DFT results

[HISS+SOC] PtPdTe3S [P3m1], sheet, 2 layers (remark: doubtful: the average over energy may be far from the value at the Fermi level itself, and can even change the other way): density of states within about 0.2 eV of the Fermi level = 0.327 states/eV per atom
[r²SCAN0] Ga2Al2PAs3 [Amm2], neutral As vacancy (site 1 of 2), 32-atom cell: calculated gap between filled and empty levels = 0.000 eV
[WC] TiRu2Ge, (110) film, about 8 Å thick: density of states within about 0.2 eV of the Fermi level = 0.538 states/eV per atom
[DFT-LDA] orthorhombic BaSrSnO4 [No. 36] (remark: doubtful: it includes the strain energy of another functional's geometry): energy of mixing from Sr2SnO4 and Ba2SnO4 in the Cmce structure = 17.90 meV/atom
[r²SCAN] tetragonal AuAg2GeSe4 [No. 82], Sb_Ag (site 2 of 2), sublattice concentration 1/8: density of states within about 0.4 eV of the Fermi level = 0.434 states/eV per atom
[r²SCAN] Nb6WMo5 [Immm], (001) surface, 6.8 Å film: mean distance to the nearest neighbour = 2.750 Å, distance between the film's outermost nuclei = 4.488 Å, shortest distance between two atoms = 2.737 Å
[GGA-PBEsol] tetragonal Rh2AgGa2 [No. 127], V_Ga^0, periodic cell with 30 atoms: density of states within about 0.4 eV of the Fermi level = 0.448 states/eV per atom
[r²SCAN+rVV10] tetragonal V3CoNi2 [No. 123], (110) face, 5.3 Å thin film: work function = 4.50 eV
[HSE] Mn3Rh, thin (111)-oriented layer, ca. 8 Å thick: work function = 4.84 eV
[PET-OMat-S (machine-learned potential)] monoclinic Co3Ni4Al7 [No. 6], Co_Ni^0 (site 1 of 4), 28-atom simulation cell, with respect to the elemental phases: formation energy = 0.14 eV
[r²SCAN] cubic Sc3Sn [No. 221]: density of states within about 0.2 eV of the Fermi level = 1.964 states/eV per atom, mean Fermi velocity = 2.045 10⁵ m/s
[HSE] tetragonal La5GaSe4 [No. 87], (100) face, 4.8 Å thin film: work function = 2.64 eV
[PET-MAD-S 1.6 (machine-learned potential)] rhombohedral In4Al2P3As3 [No. 146], P_As^0 (site 2 of 3), 24-atom simulation cell, with respect to the elemental phases: formation energy = -0.11 eV
[PET-MAD-S 1.6 (machine-learned potential)] Hf4TiN4 [I4/m] (remark: without LO-TO splitting): highest zone-center phonon = 568 cm⁻¹
[GGA-PBEsol] trigonal InGeGaTe3 [No. 156]: lowest optical phonon at the zone centre (negative if imaginary) = 68.89 cm⁻¹
[r²SCAN+rVV10+SOC] Bi2In3SbTe9, isolated sheet (remark: doubtful): ionization energy = 5.35 eV
[r²SCAN] La4CoCl5 [C2/m], (010) surface, 8.7 Å film: electron affinity = 2.08 eV
[GGA-PBEsol] monoclinic Zr2Ta4C5Si [No. 6], V_C^0 (site 4 of 5), 24-atom simulation cell, with respect to the elemental phases: formation energy = 1.66 eV
[MACE-MPA-0 (machine-learned potential)] trigonal TaNbCN [No. 156], (11-20) face, 6.0 Å thin film: surface energy = 2.35 J/m²
[r²SCAN] tetragonal Fe4Co3Pd [No. 141], (110) face, 10.2 Å thin film: magnetic moment = 2.27 μB per atom
[r²SCAN] Pt2Pd4In [C2/m]: volume = 15.6 Å³ per atom
[HSE] RuIr3 [Pm-3m], neutral Ir-on-Ru antisite, 32-atom cell: density of states within about 0.4 eV of the Fermi level = 0.679 states/eV per atom
[r²SCAN] monoclinic CsHF [No. 12], K_Cs, sublattice concentration 1/8: calculated widest gap near the Fermi level = 6.188 eV, calculated gap between filled and empty levels = 6.188 eV
[SCAN0] tetragonal Be2GeSiP4 [No. 82]: calculated band gap = 2.38 eV
[r²SCAN] tetragonal CaGa3Al [No. 107], V_Al^0, 25-atom simulation cell, with respect to the elemental phases: formation energy = 0.64 eV
[HSE] Mn2Zr3S8 [C2/m]: largest spin moment on one atom = 4.495 μB
[HSE] tetragonal Ac3O4I [No. 123], Xe_i^0, 32-atom simulation cell, with respect to the elemental phases (remark: doubtful: it includes the strain energy of another functional's geometry): formation energy = 3.71 eV
[r²SCAN] tetragonal Rh2Co3 [No. 139], (101) face, 5.1 Å thin film: magnetic moment = 1.56 μB per atom
[SevenNet-l3i5 (machine-learned potential)] cubic MgYAuCu [No. 216], Ni_Au, sublattice concentration 1/8: substitution energy = 1.05 eV
[MACE-MPA-0 (machine-learned potential)] cubic triiron aluminide [No. 225], Li_Fe (next to 8 Fe), sublattice concentration 1/24: substitution energy = 1.08 eV
[DFT-LDA] hexagonal Ti2Si [No. 194], (10-10) face, 3.8 Å thin film (remark: doubtful: it includes the strain energy of another functional's geometry): surface energy = 2.58 J/m²
[GGA-PBEsol] tetragonal Y3ZnGa2 [No. 123], (110) face, 5.0 Å thin film: surface energy = 1.18 J/m²